Task: estimate the PET-MAD-S 1.6 (machine-learned potential) result for Y4Pt4GaSn5 (#1).
Answer: ΔEf -0.92 eV per atom

Task: estimate the PET-OMAD-S (machine-learned potential) result for Sr4Pd3Au5Sn2Ge6 (#42).
Answer: ΔEf -0.61 eV per atom

Task: estimate the r2SCAN meta-GGA result for Sn2Ni4SeS5 (Cm).
Answer: ΔEf -0.40 eV per atom

Q: What does DFT (PBEsol) give for TiV5Co5Ir (#8)?
A: The ΔEf is -0.18 eV per atom.

Task: estimate the PET-OMAD-S (machine-learned potential) result for RuPt8 (#139).
Answer: ΔEf 0.01 eV per atom

Task: estimate the HSE06 hybrid DFT result for Ti2FePdSb2 (#122).
Answer: ΔEf -0.51 eV per atom

Q: What does r2SCAN meta-GGA give for ScCo2BSi (#107)?
A: The ΔEf is -0.64 eV per atom.

Q: What does MACE-MPA-0 (machine-learned potential) give for YSc2ZrSb2 (I4mm)?
A: The ΔEf is -0.74 eV per atom.

Q: What does PET-OMat-S (machine-learned potential) give for WTa2Ru5 (Fmm2)?
A: The ΔEf is -0.14 eV per atom.

Q: What does r²SCAN+D3(BJ) give for Hf3Zr2S2Se8 (#8)?
A: The ΔEf is -1.63 eV per atom.

Task: estimate the DFT (PBEsol) result for Lu3Sc3Ru4Al2 (#139).
Answer: ΔEf -0.49 eV per atom

Q: What does HSE06 hybrid DFT give for Fe2CoNi3 (#65) (remark: doubtful: it includes the strain energy of another functional's geometry)?
A: The ΔEf is -0.23 eV per atom.

Q: What does r²SCAN+D3(BJ) give for Al2TeSeS3 (#8)?
A: The ΔEf is -0.71 eV per atom.

Q: What does PET-OMAD-S (machine-learned potential) give for Sr2CaPt7Al2 (#166)?
A: The ΔEf is -0.94 eV per atom.

Task: estimate the DFT (PBEsol) result for Nb5MoSi2 (#115).
Answer: ΔEf -0.44 eV per atom

Q: What does r2SCAN meta-GGA give for Zr2V3Al (#166)?
A: The ΔEf is -0.12 eV per atom.